Na3N [P6/mmm] | DFT-r2SCAN | average net Bader charge per Na atom 0.74 e | average net Bader charge per N atom -2.22 e
CuZn2F6 [Pnnm] | r2SCAN+U | average net Bader charge per Cu atom 1.45 e | average net Bader charge per Zn atom 1.53 e | average net Bader charge per F atom -0.75 e
NaLuP2S6 [P-1] | DFT-r2SCAN | average net Bader charge per Na atom 0.89 e | average net Bader charge per Lu atom 2.02 e | average net Bader charge per P atom 1.37 e | average net Bader charge per S atom -0.94 e
V4GaAl [Cmmm] | DFT-r2SCAN | average net Bader charge per V atom 0.20 e | average net Bader charge per Ga atom -0.83 e | average net Bader charge per Al atom 0.01 e
CdMo6Se8 [R-3] | DFT-r2SCAN | average net Bader charge per Cd atom 0.91 e | average net Bader charge per Mo atom 0.85 e | average net Bader charge per Se atom -0.75 e
Y4PtSeS2 [P2/m] | DFT-r2SCAN | average net Bader charge per Y atom 1.78 e | average net Bader charge per Pt atom -2.30 e | average net Bader charge per Se atom -1.56 e | average net Bader charge per S atom -1.63 e
SrSnSe2 [Cm] | r2SCAN+rVV10 | average net Bader charge per Sr atom 1.51 e | average net Bader charge per Sn atom 0.86 e | average net Bader charge per Se atom -1.19 e
ScZrPd6 [P4/mmm] | DFT-r2SCAN | average net Bader charge per Sc atom 1.66 e | average net Bader charge per Zr atom 1.81 e | average net Bader charge per Pd atom -0.58 e